First-principles data

formula; space group; functional; remark; formation energy [eV per atom]
CdZn6Te7; R3m; hybrid DFT (HSE06); doubtful: it includes the strain energy of another functional's geometry; -0.60
Mg3Se2S; Pm, #6; MS1; -; -1.43
Sc6PtSeS; P-6, #174; SevenNet-0 (machine-learned potential); -; -1.08
Sc4SbTe2S2; C2/m, #12; hybrid DFT (HSE06); -; -1.62
FrAlPo2; C2/c, #15; PET-MAD-S 1.6 (machine-learned potential); doubtful: it relaxed to a cell whose proportions differ from the given one's by over 8%; -0.67
Sb2AsTe2; C2/m, #12; PET-OMat-S (machine-learned potential); doubtful: it includes the strain energy of another functional's geometry; -0.03
BaYCuSe3; P21/m, #11; MS-PBEl; doubtful: it includes the strain energy of another functional's geometry; -1.63
ScNbCo2Sb2; Pmn21; r2SCAN+rVV10; -; -0.64
HfZn3AlGa2; C2/m; DFT (r2SCAN); -; -0.18
Li4Ta7Nb5O32; P1; DFT (r2SCAN); -; -2.97
Co3Cu2Al2; R3m, #160; DFT-PBEsol; -; 0.08
Sr2Ni3Pd3Sn; P1, #1; optB86b-vdW; doubtful: it includes the strain energy of another functional's geometry; -0.32